Computed values

- Nb2CoRh (space group P4/mmm): r²SCAN normalized volume derivative of the magnetic moment, (V/M)(dM/dV) 2.55, bulk modulus 199 GPa
- Ti8Al4CO3 (space group P-3m1): r²SCAN nearest-neighbour Ti–C distance 2.07 Å, nearest-neighbour Ti–O distance 2.13 Å, nearest-neighbour Ti–Al distance 2.77 Å
- AgCuSn2S4 (space group Fmm2): r²SCAN Ag-site Vzz -5.67 ×10²¹ V/m², Ag-site field-gradient asymmetry parameter 0.30, Cu-site Vzz 2.07 ×10²¹ V/m², Cu-site field-gradient asymmetry parameter 0.76, size of the Cu NMR quadrupolar coupling CQ 11.0 MHz, position of the highest-frequency peak in the copper NQR spectrum 6.01 MHz
- Fe5Pd2Pt5 (space group C2/m): r²SCAN Fe 3d electron count per atom (filled states) 6.5, occupied Fe 3d band centre relative to EF -3.47 eV, Pd 4d electron count per atom (filled states) 9.3, occupied Pd 4d band centre relative to EF -2.90 eV, Pt 5d electron count per atom (filled states) 9.0, occupied Pt 5d band centre relative to EF -3.63 eV